Computed values

crystal & space group & functional & result \\
\hline
Cs₂HgNpCl₆ & Pmmn & r²SCAN+rVV10 & spontaneous magnetization 0.088 T \\
EuPd₂(SO₄)₄ & C2/m & r2SCAN meta-GGA & spontaneous magnetization 0.18 T; spin polarization P at the Fermi energy 100 % \\
CsHgAmSe₃ & Cmcm & r²SCAN+rVV10 & spontaneous magnetization 0.37 T; spin polarization P at the Fermi energy 100 % \\
V₄Cr₃Ga & P4/mmm & r2SCAN meta-GGA & spontaneous magnetization 0.031 T; spin polarization P at the Fermi energy -19 % \\
K6PuBr8 & R-3 & r²SCAN+rVV10 & spontaneous magnetization 0.13 T \\
LaScCo₁₀ & Pmmm & r2SCAN meta-GGA & spontaneous magnetization 1.09 T; spin polarization P at the Fermi energy -62 % \\
Ti₅TaCo₆ & Immm & r2SCAN meta-GGA & spontaneous magnetization 0.46 T; spin polarization P at the Fermi energy 70 % \\
Co₂Ni₃Cu & P-3m1 & r2SCAN meta-GGA & spontaneous magnetization 1.03 T; spin polarization P at the Fermi energy -64 % \\